Calculated properties

Calculations on epsilon-nickel nitride (ε_biax = +2% in the (0001) plane) with DFT-PBE yield a density of states within about 0.2 eV of the Fermi level of 0.599 states/eV per atom, an energy relative to the unstrained cell of 5.948 meV/atom and a mean in-plane stress, positive in tension of 4.780 GPa. Calculations on AgCuN (space group P-6m2) with SevenNet-l3i5 (machine-learned potential) yield a formation energy of 0.70 eV/atom. Calculations on AlN2Y (space group P4/mmm) with DFT-PBEsol yield a theoretical band gap of 0.50 eV. Calculations on AlAs2GaIn2N2 (space group P2) ([010] axis strained uniaxially by +1.6%) with DFT-PBE yield a density of states within about 0.2 eV of the Fermi level of 0.175 states/eV per atom, an energy relative to the unstrained cell of 0.829 meV/atom and a uniaxial stress, positive in tension of 0.881 GPa. Calculations on CGd2O5 (space group Cmcm) with PBE+U yield a formation energy of -3.20 eV/atom. With DFT-PBEsol, we obtain for Nb2O10PTa (space group P-4) (remark: doubtful) a hole mass (harmonic mean over directions) of 2.093 m_e. Calculations on As6GaIn5 (space group Cm) (ε_biax = +2.4% in the (001) plane) with DFT-r2SCAN yield a longest distance from In to its first shell of neighbours of 2.704 Å and a strain normal to the (001) plane of -1.308 %. Calculations on GeO6SnZn2 (space group R3) (ε_biax = +2.4% in the (0001) plane) with optB88-vdW yield a volume of 11.4 Å³/atom. With DFT-r2SCAN, we obtain for a two-dimensional structure of CrCl3 (chromium(III) chloride) (at the lattice parameters of CrBr3) a net magnetic moment of 0.75 μB/atom. With DFT-PBE, we obtain for HfO6Si2 (space group C222) a theoretical smallest direct gap of 5.234 eV. Calculations on CuO4Sn3 (space group P4mm) with rev-vdW-DF2 yield a volume of 16.7 Å³/atom. Calculations on half-Heusler CoSbZr with WC yield a theoretical band gap of 1.08 eV. Calculations on Ag3Ru (space group Cmmm) with DFT-r2SCAN yield a net magnetic moment of 0.36 μB/atom. Calculations on MgO6Si2Zn (space group C2/c) with SevenNet-0 (machine-learned potential) yield a formation energy of -2.55 eV/atom. With DFT (LDA), we obtain for ordered GaP0.5As0.5 (space group Pm) a theoretical smallest direct gap of 1.073 eV. As measured, GaP0.5As0.5 (alloy, F-43m) has a smallest direct gap of 2.04 eV (polycrystal, 1e+17 carriers per cm³, 300 K, electroreflectance). Calculations on AlCa2O6Ta (space group I4/m) ([100] axis strained uniaxially by -2%) with DFT (LDA) yield a volume of 10.7 Å³/atom. Calculations on AgInSn (space group F-43m) with PET-MAD-S 1.6 (machine-learned potential) yield an elastic constant C11 of 45.20 GPa, an elastic constant C12 of 48.37 GPa and an elastic constant C44 of 0.40 GPa. With DFT-PBEsol, we obtain for BaO6Ru2Sr (space group P4/mmm) (ε_biax = -0.5% in the (001) plane) a lattice constant a of 3.927 Å, a lattice constant c of 7.912 Å, a density of 7.118 g/cm³, a mean distance to the nearest neighbour of 2.125 Å, a shortest distance from Sr to its first shell of neighbours of 2.740 Å and a longest distance from Sr to its first shell of neighbours of 2.777 Å. Calculations on CdSnO3 (cadmium metastannate) (space group R32) with PBE+D3(BJ) yield a lowest optical phonon at the zone centre (negative if imaginary) of 86.87 cm⁻¹. Calculations on h-magnesium oxide (space group P63/mmc) (+2.25% strain along the [0001] axis, no transverse cell relaxation) with DFT (LDA) yield an energy relative to the unstrained cell of 4.406 meV/atom and a uniaxial stress, positive in tension of 5.628 GPa. With DFT-r2SCAN, we obtain for HfSnS4 (space group P-4m2) (remark: doubtful) a density of states within about 0.2 eV of the Fermi level of 0.059 states/eV per atom. Calculations on ordered Al0.5Ga0.5N (space group P4/mmm) (+1% strain along the [110] axis, no transverse cell relaxation) with DFT-r2SCAN yield an energy relative to the unstrained cell of 1.090 meV/atom and a uniaxial stress, positive in tension of 3.877 GPa. With vdW-DF-cx, we obtain for Br3F3Sc2 (space group R3) a theoretical smallest direct gap of 3.158 eV. Calculations on hcp nickel (space group P63/mmc) (ε_biax = -2.4% in the (11-20) plane) with DFT-r2SCAN (remark: without LO-TO splitting) yield a highest zone-center phonon frequency of 301 cm-1.